{"formula": "SrGa₂As₂O₇", "sg": "Pnma", "case": "carriers: electrons", "xc": "HSE06 with spin-orbit coupling where it matters, over all directions", "effective mass of electrons [m_0]": 1.32}
{"formula": "magnesium tin oxide Mg₃Sn₂O₇", "sg": "Cmc2₁", "xc": "HSE06 with spin-orbit coupling where it matters, over all directions", "effective mass of electrons [m_0]": 0.33}
{"formula": "CuAu-I ordered In₀.₅Ga₀.₅As", "xc": "HSE06 with spin-orbit coupling where it matters, over all directions", "effective mass of electrons [m_0]": 0.05}
{"formula": "ordered GeTe₀.₇₅Se₀.₂₅", "sg": "P2/c", "xc": "HSE06 with spin-orbit coupling where it matters, over all directions", "effective mass of electrons [m_0]": 0.13}
{"formula": "calcium tin oxide Ca₆Sn₂O", "sg": "Fm3̄m", "xc": "HSE06 with spin-orbit coupling where it matters, over all directions", "effective mass of electrons [m_0]": 0.19}
{"formula": "ordered ZnTe₀.₅Se₀.₅", "sg": "R3m", "xc": "HSE06 with spin-orbit coupling where it matters, over all directions", "effective mass of electrons [m_0]": 0.15}
{"formula": "ordered InSb₀.₅P₀.₅", "sg": "I4̄2d", "xc": "HSE06 with spin-orbit coupling where it matters, over all directions", "effective mass of electrons [m_0]": 0.05}